Compound	Symmetry	Functional	Remark	Bulk modulus B [GPa]
ThPtIn	P-62m	PET-OMat-S (machine-learned potential)	-	112
tetragonal HgAg2SiS4	I-42m	r²SCAN	-	63
hexagonal PdNiSi	P-62m	HSE06	-	193
orthorhombic PtV5C2	Immm	r²SCAN	-	254
Zr6RuPt2Si6	Immm	PET-OMAD-S (machine-learned potential)	-	157
CdZnSe2	Pmn21	PBEsol	-	58
tetragonal IrCo5Cr2	I4/mmm	r²SCAN	doubtful: the cells may be in different spin or electronic states, so their differences needn't come from the stated change	166
rhombohedral SnGe3Si3	R3m	MACE-MPA-0 (machine-learned potential)	-	69
monoclinic Pd2NiCo4Fe	Cm	EAM (force field)	-	165
orthorhombic PtNi3Pd2Si4	Amm2	r²SCAN	-	201
tetragonal ZnNi2Co	I4/mmm	MACE-MPA-0 (machine-learned potential)	-	173
monoclinic CaLiNaBr4	Cm	r²SCAN	-	16
orthorhombic PtVTi2	Ama2	MACE-MPA-0 (machine-learned potential)	-	168
monoclinic V3NbO10	Pm	MACE-MPA-0+D3(BJ) (machine-learned potential)	-	80
tetragonal In3Fe	P42/mnm	PET-OMat-S (machine-learned potential)	-	76
tetragonal Pd5YMgP2	P4/mmm	r²SCAN	-	146